crystal & symmetry & functional & theoretical band gap E$_{g}$ [eV] \\
\hline
Cs$_{2}$Hg$_{2}$MnCl$_{4}$ & I4/mmm & DFT-HSE06 & 2.3 \\
LiCuPu$_{2}$O$_{2}$Se$_{2}$ & P$\bar{4}$m2 & DFT-HSE06 & 1.9 \\
Sc$_{5}$ZrIr$_{4}$ & P4/mmm & DFT-r2SCAN & 0.0 \\
SrMgAg4Sn2 & R-3m & DFT-HSE06 & 0.0 \\